- BeCdSiO4 (I-4): r²SCAN ΔH_f -2.6 eV/atom
- TaWNb2S8 (P3m1, #156): LDA (remark: doubtful: it includes the strain energy of another functional's geometry) ΔH_f -1.1 eV/atom
- Cu4P3S4 (P-1, #2): PET-OMAD-S (machine-learned potential) ΔH_f -0.2 eV/atom
- Ga7P2Bi4Sb (R3m, #160): PBEsol ΔH_f 0.0 eV/atom
- Y5Ge2O12 (C2/m, #12): AM05 (remark: doubtful: it includes the strain energy of another functional's geometry) ΔH_f -3.0 eV/atom
- Ba4Zn2N2AsP (Pm, #6): HSE06 ΔH_f -0.8 eV/atom
- La4GeAsSe2 (Imma), Imma order with 46% unlike pairs: r²SCAN ΔH_f -1.9 eV/atom
- ordered Sn1.5Ge2.5Pb3 (Cm, #8): SG4 (remark: doubtful: it includes the strain energy of another functional's geometry) ΔH_f 0.2 eV/atom
- BaYSe2H (P4/mmm, #123): HSE06 ΔH_f -1.8 eV/atom
- Pd8Zn2Bi (C2/m, #12): PET-OMat-S (machine-learned potential) ΔH_f -0.3 eV/atom
- MgAg4Sn (F-43m, #216): PBEsol ΔH_f -0.1 eV/atom
- CdPbAsSb (I2_12_12_1, #24): LDA (remark: doubtful: it includes the strain energy of another functional's geometry) ΔH_f 0.1 eV/atom
- BaPbSc4O8 (Pm, #6): SevenNet-l3i5 (machine-learned potential) ΔH_f -2.9 eV/atom
- Zr4Ta4SiGe3 (Pm): PBEsol ΔH_f -0.7 eV/atom
- TaCu5 (C2/m): r²SCAN ΔH_f 0.1 eV/atom
- Pb4SSeTe2 (Imma), Imma order with 46% unlike pairs: HSE06 ΔH_f -0.5 eV/atom
- LiAg2BiCl6 (R3, #146): SCAN ΔH_f -1.1 eV/atom
- NbGa12 (Im-3, #204): HSE06 (remark: doubtful: it includes the strain energy of another functional's geometry) ΔH_f -0.1 eV/atom
- NiPt2Cu3 (Pmmm, #47): HSE06 (remark: doubtful) ΔH_f -0.2 eV/atom
- HfV3C3Si (R3m, #160): HSE06 ΔH_f -0.6 eV/atom
- Ti4CrMoNi2 (P4/mmm, #123): PET-OMat-S (machine-learned potential) ΔH_f -0.2 eV/atom
- Ca2SnGeO6 (I4/m, #87): r²SCAN ΔH_f -2.5 eV/atom
- Pt3CoCu6Al2 (Cm, #8): SevenNet-0 (machine-learned potential) ΔH_f -0.3 eV/atom
- CaAu4Sb2 (R-3m, #166): PBEsol ΔH_f -0.3 eV/atom
- Ca3In4O9 (R32, #155): r²SCAN ΔH_f -2.3 eV/atom
- In4BiS3 (I4/mmm, #139): PBEsol ΔH_f -0.3 eV/atom
- ScPt2Au (P4/mmm, #123): PET-OMAD-S (machine-learned potential) ΔH_f -0.9 eV/atom
- CuCdAlTe3 (Cm): PET-MAD-S 1.6 (machine-learned potential) ΔH_f -0.5 eV/atom
- SiS2 (P6_3/mmc, #194): LDA ΔH_f -0.3 eV/atom [lab value: SiS2 (Ibam): formation enthalpy -250.6 kJ/mol (298 K)]
- AlBAs2 (R3m, #160): MACE-MPA-0 (machine-learned potential) ΔH_f 0.0 eV/atom
- Li2RuO3 (C2/c), C2 order with 56% unlike pairs: r²SCAN ΔH_f -1.8 eV/atom
- InSb2Al2P5 (C222_1, #20): r²SCAN ΔH_f 0.0 eV/atom